We ran DFT (r2SCAN) on Pt5Au (space group P4/mmm) (at 15 GPa) and found that its volume is 14.8 A^3/atom.
When SrGaTaSe5 (space group C2/c) is calculated with DFT (r2SCAN) (remark: doubtful: the gap is so narrow that the bands may be crossed or inverted), the computed VBM–CBM gap is 0.06 eV.